First-principles data

Pt2SSe7Sn2 in Cm, two-dimensional (2D) nanosheet, 2 monolayers; r²SCAN (remark: doubtful); E_vac − E_CBM 4.77 eV
GeKRbZn in Amm2; HSE; volume per atom 33.9 Å3/atom
La5Ag3 in P4/mmm, (110) surface, 10.6 Å film; r²SCAN; surface energy per unit area 0.77 J/m²
CaGaSc in P4/nmm, aluminum incorporated on the gallium sublattice (AlGa), on 1 of 8 sublattice sites; GGA-PBEsol; mean density of states in a window of roughly ±0.4 eV centred on E_F 0.790 states/eV per atom
(100)-oriented CdK2SiTe4 surface in I-42m, film thickness 4.2 Å; DFT-LDA; calculated minimum direct band gap 1.850 eV
AlAs2Ga3P2 in Pm, neutral lithium interstitial defect (Li_i), 32-atom supercell, referenced to the pure elements; DFT-LDA (remark: doubtful: it includes the strain energy of another functional's geometry); defect formation enthalpy ΔH_f 0.31 eV
Ag3Mg3Zn2 in P-1, palladium incorporated on the silver sublattice (PdAg) (8-fold site), on 1 of 12 sublattice sites; SOGGA11 (remark: doubtful: it includes the strain energy of another functional's geometry); substitution energy -1.03 eV
CdCsKSn in Amm2, neutral native cesium interstitial (Cs_i), 32-atom supercell, referenced to the pure elements; PET-MAD-S 1.6 (machine-learned potential); defect formation enthalpy ΔH_f 0.52 eV
(100)-oriented Au5Ni surface in C2/m, film thickness 8.7 Å; GGA-PBEsol; work function Φ 5.10 eV
(010)-oriented Cu2GeS3 surface in Imm2, film thickness 5.5 Å; r²SCAN; IP 4.96 eV
Cl2H4O2V in C2/m, bromine incorporated on the chlorine sublattice (Br_Cl), on 1 of 10 sublattice sites; HSE (remark: not the ground state; doubtful: it relaxed to a cell whose proportions differ from the given one's by over 8%); substitution energy 0.46 eV
Ca3Mg2Ag in C2/m, neutral Mg-on-Ca antisite (next to 3 Ag, 6 Ca and 5 Mg), 36-atom cell; r2SCAN+rVV10; mean density of states in a window of roughly ±0.4 eV centred on E_F 0.706 states/eV per atom
CHf2S in R3m, nitrogen incorporated on the sulfur sublattice (NS), with 25% nitrogen; GGA-PBEsol; mean density of states in a window of roughly ±0.4 eV centred on E_F 0.214 states/eV per atom
Ca2I6Pb in P-31m, two-dimensional (2D) nanosheet, 3 monolayers; vdW-DF3-opt1; IP 6.56 eV
Ga6SSe5 in P3m1, neutral selenium vacancy defect (VSe) (site 2 of 5), 36-atom supercell; HSE06+D3(BJ); calculated widest DOS gap near the Fermi level E_F 0.989 eV; calculated energy gap between occupied and unoccupied states 0.989 eV
(11-20)-oriented La2O6VZn surface in R-3, film thickness 11.1 Å; r²SCAN (remark: doubtful: the result may have an error that comes from the set-up or the analysis); largest on-site spin moment 0.822 Bohr magnetons